Calculated properties

Within ωB97M-V//ωB97X-D3(BJ), the reactant complex of the gas-phase abstraction Mo(PhMe)2 + OH → Mo(cyclo[C(CH2)CHCHCHCHCH])(PhMe) + H2O (doublet) (remark: not checked against measurements) is found to have a H_rel (298 K, separated reactants as zero) of -113.0 kJ mol⁻¹.

Within r²SCAN-D4//ωB97X-D3(BJ), the pre-reaction complex of the gas-phase reaction Al(CH3)3 + HOSiH2OSiH2OH → Al(OSiH2OSiH2OH)(CH3)2 + CH4 (singlet; path: direct proton transfer from the second OH; second reactant: a molecular model of a pair of neighbouring silanols; surface modeled: silica) (remark: not checked against measurements) is found to have a H_rel (298 K, separated reactants as zero) of -80.1 kJ mol⁻¹.

Within PW6B95-D3(BJ)//ωB97X-D3(BJ), the product complex of the gas-phase ligand exchange MoOF4 + TiCl4 → MoOClF3 + TiCl3F (singlet) (remark: not checked against measurements) is found to have a H_rel (298 K, separated reactants as zero) of -47.3 kJ mol⁻¹.

an intermediate of the gas-phase reaction Ru(C2H5)Cp(CO)2 + SiH3OH → Ru(OSiH3)Cp(CO)2 + C2H6 (singlet, in which the incoming O or N is bound to a CO's carbon; second reactant: a molecular model of a lone silanol, in its smallest model; surface modeled: silica) was studied in PW6B95-D3(BJ)//ωB97X-D3(BJ) (remark: not checked against measurements), where its H_rel (298 K, separated reactants as zero) equals 57.6 kJ mol⁻¹.

the product complex of the gas-phase ligand exchange Cu(iPr-amd) + SiH(CH3)3 → CuH + Si(CH3)3(N(C(CH3)(NCH(CH3)2))(CH(CH3)2)) (singlet; iPr-amd: N,N'-diisopropylacetamidinate) was studied in PBE0-D3(BJ)//ωB97X-D3(BJ) (remark: not checked against measurements), where its H_rel (298 K, separated reactants as zero) equals -128.9 kJ mol⁻¹.

the reactant complex of the gas-phase ligand exchange Ti(CH3)2Cp2 + AlCl3 → Ti(CH3)2CpCl + AlCpCl2 (singlet) was studied in r²SCAN-D4//ωB97X-D3(BJ) (remark: not checked against measurements), where its H_rel (298 K, separated reactants as zero) equals -95.8 kJ mol⁻¹.

the product complex of the gas-phase ligand exchange Rh(C2H5)Cl2 + Zn(C2H5)2 → Rh(C2H5)2Cl + Zn(C2H5)Cl (singlet) was studied in PW6B95-D3(BJ)//ωB97X-D3(BJ) (remark: not checked against measurements; a ground state's spin is unsure), where its H_rel (298 K, separated reactants as zero) equals -243.4 kJ mol⁻¹.

the encounter complex of the gas-phase O transfer MoBr4 + N2O → MoOBr4 + N2 (triplet) was studied in PW6B95-D3(BJ)//ωB97X-D3(BJ) (remark: not checked against measurements), where its H_rel (298 K, separated reactants as zero) equals -9.5 kJ mol⁻¹.

the reactant complex of the gas-phase insertion BBr3 + GeH2 → BBr2GeH2Br (singlet) was studied in ωB97M-V//ωB97X-D3(BJ) (remark: not checked against measurements), where its H_rel (298 K, separated reactants as zero) equals -92.7 kJ mol⁻¹.

the prereactive complex in the gas-phase abstraction reaction of RuF5 with GeH3 forming RuF4 and GeH3F (quintet) was studied in r²SCAN-D4//ωB97X-D3(BJ) (remark: not checked against measurements), where its H_rel (298 K, separated reactants as zero) equals -77.7 kJ mol⁻¹.

an intermediate species in the vapor-phase ligand exchange of Ta(CH3)F4 with Al(CH3)3 producing Ta(CH3)2F3 and Al(CH3)2F (singlet, with both the old and the new bonds) was studied in ωB97M-V//ωB97X-D3(BJ) (remark: not checked against measurements), where its H_rel (298 K, separated reactants as zero) equals -86.6 kJ mol⁻¹.

Within PBE0-D3(BJ)//ωB97X-D3(BJ), the reactant complex of the gas-phase ligand exchange AlH(CH3)2 + Si(CH3)3(N(CH3)2) → AlH(N(CH3)2)(CH3) + Si(CH3)4 (singlet) (remark: not checked against measurements) is found to have a H_rel (298 K, separated reactants as zero) of -107.4 kJ mol⁻¹.

Within PW6B95-D3(BJ)//ωB97X-D3(BJ), the complex between the products RhBr(CO)2 and CH3CHCH2 of the gas-phase Rh(CH2CHCH2)(CO)2 + HBr protolysis (singlet) (remark: not checked against measurements) is found to have a H_rel (298 K, separated reactants as zero) of -105.8 kJ mol⁻¹.

the reactant complex of the gas-phase ligand exchange Rh(Me-amd)(CO)2 + Zn(C2H5)2 → Rh(C2H5)(CO)2 + Zn(Me-amd)(C2H5) (singlet; Me-amd: N,N'-dimethylacetamidinate) was studied in r²SCAN-D4//ωB97X-D3(BJ) (remark: not checked against measurements), where its H_rel (298 K, separated reactants as zero) equals -46.1 kJ mol⁻¹.

Within ωB97M-V//ωB97X-D3(BJ), the precursor complex for the gas-phase Al(CH3)2Cl + SiHCl → Al(SiHCl2)(CH3)2 insertion (singlet) (remark: not checked against measurements) is found to have a H_rel (298 K, separated reactants as zero) of -104.3 kJ mol⁻¹.

Within PW6B95-D3(BJ)//ωB97X-D3(BJ) (ωB97X-V for some structures), the gas-phase complex formed between ReCl5 and (CH3)3CNH2 before protolysis releases HCl and leaves Re((CH3)3CNH)Cl4 (triplet) (remark: not checked against measurements; strong spin-orbit coupling is left out) is found to have a H_rel (298 K, separated reactants as zero) of -124.7 kJ mol⁻¹.